Simulation summary

Calculations on an O atom (bonded to 2 Si of the surface) of reacted N2O (split into N2 (with no bond to the surface) and O (on Si)) on Si(100)-(2×1), with one NH2 and one H on each dimer, and every NH2 on the same side of the row (coverage 0.85 per nm²) with r²SCAN ΔSCF on r²SCAN+rVV10 geometries (remark: not checked against measurements; other products may be lower) yield an O 1s XPS chemical shift referenced to the O atom bonded to N in the free N₂O molecule of -6.41 eV, an O 1s CLS in the initial-state approximation, relative to O bonded to N in isolated N₂O molecules of -3.02 eV and a final-state relaxation contribution to the O 1s chemical shift from oxygen bonded to nitrogen in the free N₂O molecule of -3.39 eV.

Calculations on zinc blende Al0.67Sc0.33N with Si on 4.17% of the cation sites and C on 4.17% of the anion sites (stress-free, one quasi-random Al30Sc16Si2C2N46 cell) with DFT-PBEsol (remark: not checked against measurements) yield an energy relative to the wurtzite-type (B4) structure of 97.7 meV per formula unit.

Calculations on polar orthorhombic (Pca21) Hf0.75Zr0.25O2 with Ca on 3.12% of the cation sites and compensating vacancies on 1.56% of the O sites (stress-free, one quasi-random Hf23Zr8CaO63 cell, uniform polarization reversal with the polar and spacer layers swapping roles) with r²SCAN+rVV10 (remark: this method missed its lab check; another path to the same state is lower; real films switch at far lower fields) yield an Ec,int from the path's maximum slope, forward direction of 17.3 MV/cm and a backward-switching intrinsic Ec, from the steepest gradient of the energy–polarization path of 15.6 MV/cm.

With DFT-HSE06, we obtain for a W dopant on a Zr site in monoclinic O₂Zr (charge 0, spin 1, about C1 symmetry, nucleus: Zr with 7 O at 2.06 to 2.26 Å, 3.45 Å from the atom with the most spin) (remark: hardly checked against measurements for such a metal; the isotropic part is numerically unsure by about 3 MHz; the isotropic part lacks core polarization) an isotropic hyperfine parameter a for zirconium-91 of -5.28 MHz.

Calculations on a vanadium dopant on a Ti site in antiferrodistortive O₃SrTi (charge 0, spin 1/2, about C1 symmetry, nucleus: O with 2 Ti at 1.90 to 2.00 Å and 2 Sr at 2.69 to 2.72 Å, 4.29 Å from the atom with the most spin, mean of 2 alike) with DFT-HSE06 (remark: some of the distortion may be the host's own) yield a ¹⁷O A-tensor eigenvalue of smallest magnitude of 0.20 MHz, a ¹⁷O A-tensor eigenvalue of intermediate magnitude of 0.23 MHz, a ¹⁷O A-tensor eigenvalue of largest magnitude of -1.30 MHz and a core contribution to the ¹⁷O Fermi contact term of 0.28 MHz.

With DD-PBE0 on HSE06 geometries, we obtain for the B–Na complex (B_Mg–Na_Mg) in periclase (MgO) (charge +1, spin 1/2, about C1 symmetry, nucleus: Mg with 6 O at 2.02 to 2.15 Å, 2.02 Å from the atom with the most spin) (remark: the sign means little, as η is near 1) an e²qQ/h for ²⁵Mg of -2.39 MHz.

With binary-encounter-Bethe (BEB) theory on G0W0 levels//ωB97X-D3(BJ), we obtain for gaseous NiCl2(OMe2) (name: dichloro(dimethyl ether)nickel) (remark: not checked against measurements) a maximum total electron ionization cross section σ_max of 17.0 Å² and an electron energy at the ionization cross section maximum of 84 eV.

With DFT-r2SCAN, we obtain for Zr (P63/mmc) (in shear on (0001) along [1-100], other stresses relaxed) a shortest interatomic distance d(Zr–Zr) at the highest stress for pairs that were neighbours before straining of 3.01 angstrom and a maximum Zr-Zr distance at maximum stress among pairs that are neighbors at zero strain of 3.56 angstrom.